DFT results

Q: What does SOGGA give for orthorhombic Fe3Co2 [Fmmm]?
A: The cell volume per atom is 10.8 A^3/atom.

Q: What does DFT-LDA give for orthorhombic ordered Sc0.25In0.5Ga0.25N [Pmm2]?
A: The cell volume per atom is 11.2 A^3/atom.

Task: estimate the r2SCAN meta-GGA result for rhombohedral ordered Mg0.5Zn0.5S0.75Te0.25 [R3m] (-0.75% isotropic strain within the (0001) plane).
Answer: cell volume per atom 23.2 A^3/atom

Task: estimate the DFT-LDA result for cubic TiAuIn [F-43m].
Answer: cell volume per atom 19.8 A^3/atom

Task: estimate the DFT (PBEsol) result for tetragonal Ag3Au2Zn [P4/mmm].
Answer: cell volume per atom 16.4 A^3/atom

Q: What does PET-OMAD-S (machine-learned potential) give for rhombohedral ordered AlP0.8Sb0.2 [R3m] (+1% isotropic strain within the (0001) plane)?
A: The cell volume per atom is 22.2 A^3/atom.

Q: What does r2SCAN+SOC give for orthorhombic Pd3Zn [Pmmm]?
A: The cell volume per atom is 14.5 A^3/atom.

Q: What does DFT (PBEsol) give for tetragonal Hf3TaCN3 [P4/mmm]?
A: The cell volume per atom is 11.3 A^3/atom.